Computed values

YRhIn2 in Cmcm, +1.6% biaxial strain in the (100) plane by DFT-PBEsol → V/N 21.3 Å³ per atom